DFT results

We ran HSE06 at r²SCAN's lattice on the N-B pair ($\mathrm{N_{O}}$–$\mathrm{B_{Si}}$) in Si$_{2}$N$_{2}$O in #36 (charge +2, C1 symmetry, local vibrational mode: the highest of 2, shared by the defect's B and N) (remark: its lab check passed, but had no case like this; the ground state's spin is unsure) and found that its harmonic vibrational wavenumber is 1544 cm-1.